[GGA-PBEsol] orthorhombic NiNb2Si2 in Immm, neutral Ni antisite on the Nb site (Ni_Nb), cell size N_atoms = 35: DOS within ~0.4 eV of EF = 0.428 states/eV per atom
[optB88-vdW] tetragonal PdCuLaSb2 in P4/nmm, neutral Cu antisite on the Sb site (Cu_Sb) (4-fold site), cell size N_atoms = 40: DOS within ~0.4 eV of EF = 0.404 states/eV per atom
[LDA] tetragonal Sn6InNi4 in I-42m: DOS within ~0.4 eV of EF = 0.535 states/eV per atom
[optB88-vdW] trigonal SnNbS2Se2 in P-3m1: DOS within ~0.4 eV of EF = 0.331 states/eV per atom
[TM] tetragonal Ti2Ge in I4/mcm: DOS within ~0.4 eV of EF = 0.634 states/eV per atom
[GGA-PBEsol] orthorhombic calcium diantimonide in Fddd, substitutional As on the Sb site (As_Sb) (next to 4 Ca and 8 Sb), on 1 of 16 sublattice sites (remark: doubtful): DOS within ~0.4 eV of EF = 0.323 states/eV per atom
[r²SCAN+SOC] rhombohedral ZnCu2O4 in R3m, substitutional Au on the Zn site (Au_Zn) (6-fold site), on 1 of 4 sublattice sites: DOS within ~0.4 eV of EF = 0.835 states/eV per atom
[optB88-vdW] MoRuAl in I4mm: DOS within ~0.4 eV of EF = 0.513 states/eV per atom
[r²SCAN+SOC] orthorhombic HfSc2S4 in Cmmm, neutral vacant S site (Va_S) (4-fold site), cell size N_atoms = 28: DOS within ~0.4 eV of EF = 0.423 states/eV per atom
[GGA-PBEsol] orthorhombic AlWO4 in Cmmm, substitutional Zr on the W site (Zr_W), on 1 of 4 sublattice sites (remark: doubtful: the cells may differ in a second way, such as a distortion that only some of them made, so their differences needn't come from the stated change): DOS within ~0.4 eV of EF = 0.017 states/eV per atom
[HSE12] rhombohedral Sn4GeSi3 in R3m, substitutional Al on the Sn site (Al_Sn) (site 1 of 4), on 1 of 16 sublattice sites: DOS within ~0.4 eV of EF = 0.092 states/eV per atom
[GGA-PBEsol] tetragonal TiZrN2 in P4mm, substitutional Mo on the Zr site (Mo_Zr) (site 4 of 4), 25% Mo-doped: DOS within ~0.4 eV of EF = 0.477 states/eV per atom
[TM] orthorhombic Al5Cu2NiIr2 in Amm2, substitutional Si on the Al site (Si_Al) (next to 6 Al, 6 Cu and 2 Ni), on 1 of 20 sublattice sites: DOS within ~0.4 eV of EF = 0.303 states/eV per atom
[GGA-PBEsol] monoclinic MoV10 in C2/m: DOS within ~0.4 eV of EF = 1.472 states/eV per atom, polycrystalline shear modulus in the Voigt-Reuss-Hill approximation = 41.36 GPa, Young's modulus (Voigt–Reuss–Hill average) = 116.2 GPa, Poisson's ratio (Hill) = 0.405, aggregate compressional wave velocity VP = 6.107 km/s, S-wave velocity of the polycrystalline material = 2.439 km/s
[WC] trigonal SnGe5 in P-3m1, neutral vacant Sn site (Va_Sn), cell size N_atoms = 36: DOS within ~0.4 eV of EF = 0.193 states/eV per atom
[r²SCAN-L] rhombohedral Al9Cu4Pt2 in R3: DOS within ~0.4 eV of EF = 0.233 states/eV per atom
[r²SCAN+rVV10] ScNi5Ga7 in Imm2, Si substituting for Ga (next to 7 Ga, 6 Ni and 1 Sc), 7.14% Si (remark: doubtful: the average over energy may be far from the value at the Fermi level itself, and can even change the other way): DOS within ~0.4 eV of EF = 0.438 states/eV per atom
[HSE] La6P5S in C2/m, neutral P vacancy (site 3 of 3), 36-atom cell: DOS within ~0.4 eV of EF = 0.270 states/eV per atom
[AM05] hexagonal Ti2WC2Si in P63/mmc, substitutional Sn on the Si site (Sn_Si), on 1 of 8 sublattice sites: DOS within ~0.4 eV of EF = 0.483 states/eV per atom
[HSE] trigonal Al3InN3P in P3m1, substitutional As on the P site (As_P), on 1 of 4 sublattice sites: DOS within ~0.4 eV of EF = 0.052 states/eV per atom
[HSE] Ta4Nb2C3 in P3m1: DOS within ~0.4 eV of EF = 0.222 states/eV per atom
[GGA-PBEsol] tetragonal AlCoRuNb in P4mm, neutral vacant Al site (Va_Al) (site 2 of 3), cell size N_atoms = 48 (remark: not the ground state): DOS within ~0.4 eV of EF = 0.677 states/eV per atom, degree of spin polarisation around EF = 1.64 %, maximum site-projected spin moment = 1.373 μ_B
[BLYP] tetragonal CoRuLaB2 in I-4m2: DOS within ~0.4 eV of EF = 0.473 states/eV per atom
[r²SCAN+D3(BJ)-ATM] trigonal Al3AuY3Ge2 in P31m, substitutional Hf on the Y site (Hf_Y), on 1 of 9 sublattice sites: DOS within ~0.4 eV of EF = 0.421 states/eV per atom
[GGA-PBEsol] tetragonal BiAlLa6 in P4/mmm, substitutional Sn on the Al site (Sn_Al), on 1 of 4 sublattice sites: DOS within ~0.4 eV of EF = 1.193 states/eV per atom
[LDA] tetragonal Cr8N in P42/mnm, neutral N antisite on the Cr site (N_Cr) (8-fold site), cell size N_atoms = 36 (remark: doubtful: the cells may be in different spin or electronic states, so their differences needn't come from the stated change): DOS within ~0.4 eV of EF = 0.979 states/eV per atom
[r²SCAN] tetragonal Cu2RhTi in I4/mmm, substitutional Zr on the Ti site (Zr_Ti), on 1 of 9 sublattice sites: DOS within ~0.4 eV of EF = 0.388 states/eV per atom
[vdW-DF] monoclinic ZrSc3O in Cm, neutral vacant O site (Va_O) (next to 6 Sc), cell size N_atoms = 30: DOS within ~0.4 eV of EF = 1.164 states/eV per atom
[vdW-DF2] tetragonal Pd6FeW in P4/mmm: DOS within ~0.4 eV of EF = 0.873 states/eV per atom, degree of spin polarisation around EF = -43.14 %, maximum site-projected spin moment = 3.124 μ_B
[HSE] trigonal Nb7TaN4 in P3m1, substitutional B on the N site (B_N) (site 2 of 4), on 1 of 16 sublattice sites: DOS within ~0.4 eV of EF = 0.330 states/eV per atom
[r²SCAN] Y2AgAl8 in P4/mmm: DOS within ~0.4 eV of EF = 0.322 states/eV per atom
[r²SCAN] hexagonal Hf4C2AsTe in P-6m2, substitutional B on the C site (B_C), on 1 of 8 sublattice sites: DOS within ~0.4 eV of EF = 0.342 states/eV per atom